We ran r2SCAN on a (100)-oriented surface of MgCd2SSe2 (No. 71) (7.8 Å thick layer) and found that its ionization potential is 5.35 eV.
When a (100)-oriented surface of RbCuO2 (No. 15) (12.7 Å thick layer) is calculated with HSE06, the ionization potential is 5.69 eV.
When a (11-20)-oriented slab of In3Te2 (ca. 9 Å thick, outermost indium exchanged for scandium) is calculated with r2SCAN, the ionization potential is 4.31 eV.
We ran HSE06 on a (110)-oriented slab of SrSiAs2 (~10 Å thick, indexed on the ordered crystal's axes, outermost As replaced by Bi) and found that its ionization potential is 4.65 eV.
When a (010)-oriented surface of In5N2As2Sb (No. 8) (8.0 Å thick layer) is calculated with PBEsol, the ionization potential is 4.84 eV.
When a (100)-oriented surface of Mg2Cd3STe4 (No. 44) (4.5 Å thick layer) is calculated with HSEsol, the ionization potential is 6.33 eV.
When S substituting for Te (site 1 of 3) in a sheet of WMoSeTe3 (1 in 18) is calculated with PBEsol (remark: doubtful), the ionization potential is 5.02 eV.
When a (010)-oriented surface of In3Al2NP4 (No. 8) (7.8 Å thick layer) is calculated with HSE06, the ionization potential is 5.97 eV.